Computed values

r2SCAN+D4 predicts that Br1 Cl8 P1 [P1] has a formation energy of -0.56 eV/atom.
DD-r2SCANH predicts that MgS2O7 (magnesium pyrosulfate) [Cmcm] has a computed band gap of 10.84 eV.
GGA-PBE predicts that Al5 Si1 Ti2 [P4/mmm] has a bulk modulus of 111 GPa.
r2SCAN+U predicts that Co1 Mn1 O2 [P-4m2] has a net magnetic moment of 0.00 μB/atom.
r2SCAN+D4 predicts that Ga1 Ge1 I5 [P-1] has a volume of 41.5 Å³/atom.
r2SCAN meta-GGA gives Ba1 O6 Sn1 Ti2 [P4mm] a bulk modulus of 61 GPa.
r2SCANh predicts that LuF3 [Cmcm] has a net magnetic moment of 0.00 μB/atom.
r2SCAN meta-GGA predicts that La2O2(SO4) [I-42m] has a volume of 14.9 Å³/atom.
Slack's formula on r2SCAN+rVV10's elastic constants gives RbPaS3 [Pm-3m] a lattice thermal conductivity at 300 K by Slack's formula of 6.9 W/(m K).
r2SCAN meta-GGA predicts that vacancy-ordered double perovskite K2TiCl6 [Fm-3m] has a net magnetic moment of 0.00 μB/atom.
r2SCAN meta-GGA predicts that Mg1 O3 Tc1 [R-3] has a volume of 10.7 Å³/atom.
r2SCAN meta-GGA gives Fe1 Se5 Th2 [C2/c] a density of 7.70 g/cm³ and a cohesive energy of 5.25 eV/atom.